With r2SCAN+rVV10, we obtain for Be2RuPt [P4/mmm] (at 8 GPa) (remark: without LO-TO splitting) a highest zone-center phonon of 529 cm-1. With SevenNet-0 (machine-learned potential), we obtain for Li$_{2}$VNbO$_{6}$ [R$\bar{3}$, no. 148] (remark: without LO-TO splitting) a highest zone-center phonon of 814 cm-1. With SevenNet-l3i5 (machine-learned potential), we obtain for Co$_{2}$Ag$_{2}$AlSb [P3m1, no. 156] (remark: without LO-TO splitting) a highest zone-center phonon of 329 cm-1. With PBE+D3(BJ), we obtain for HfSnS4 [P-3m1] (remark: without LO-TO splitting) a highest zone-center phonon of 356 cm-1. Calculations on Ge3Sn [P-4m2] with GGA-PBEsol (remark: without LO-TO splitting) yield a highest zone-center phonon of 262 cm-1. Calculations on Zr$_{2}$N$_{2}$O [P2$_{1}$/m, no. 11] (biaxial ε$_{∥}$ = +3%, (001) plane) with r²SCAN (remark: without LO-TO splitting) yield a highest zone-center phonon of 671 cm-1. Calculations on GeSi$_{2}$O$_{6}$ [C2, no. 5] (+1% [100] uniaxial strain) with GGA-PBE (remark: without LO-TO splitting) yield a highest zone-center phonon of 1084 cm-1. With PET-OMat-S (machine-learned potential), we obtain for Ba$_{3}$Pb$_{3}$P$_{4}$S$_{16}$ [C2/m, no. 12] (remark: without LO-TO splitting) a highest zone-center phonon of 567 cm-1. Calculations on Na3As-type Rb$_{3}$Sb (-1.5% [1$\bar{1}$00] uniaxial strain) with GGA-PBEsol (remark: without LO-TO splitting) yield a highest zone-center phonon of 96 cm-1. With PET-OMat-S (machine-learned potential), we obtain for MnFePdNi5 [Pmm2] (remark: without LO-TO splitting) a highest zone-center phonon of 270 cm-1. With LDA, we obtain for NaCuS [P4/nmm, no. 129] (remark: without LO-TO splitting) a highest zone-center phonon of 282 cm-1. Calculations on HfSn$_{3}$O$_{8}$ [C2/m, no. 12] (at the lattice parameters of HfTi$_{3}$O$_{8}$) with SevenNet-l3i5 (machine-learned potential) (remark: without LO-TO splitting) yield a highest zone-center phonon of 861 cm-1. Calculations on CrMoC$_{2}$ [P4/mmm, no. 123] with MACE-MPA-0 (machine-learned potential) (remark: without LO-TO splitting) yield a highest zone-center phonon of 391 cm-1. Calculations on double perovskite MgLa$_{2}$ZrO$_{6}$ with MACE-MPA-0 (machine-learned potential) (remark: without LO-TO splitting) yield a highest zone-center phonon of 641 cm-1. With r²SCAN, we obtain for L12 Pd$_{3}$Sn (remark: without LO-TO splitting) a highest zone-center phonon of 198 cm-1. With GGA-PBEsol, we obtain for ScAl$_{3}$C$_{3}$ [P6$_{3}$/mmc, no. 194] (+1% [0001] uniaxial strain) (remark: without LO-TO splitting) a highest zone-center phonon of 792 cm-1.